Calculated properties

When a freestanding rutile-type TiO2 (P42/mnm) nanosheet with (110) faces and a thickness of 6 cation layers (bare 2×1 supercell of 38 Å² with 1 Zr substituting for Ti, dopants at mid-film) is calculated with r2SCAN+rVV10 (remark: not checked against measurements), the mean Zr ECoN is 5.9, the mean Zr bond distance is 2.055 Å, the average Bader charge of Zr is 2.67 e and the avg. bond-vector change (far from dopants) is 0.01 Å.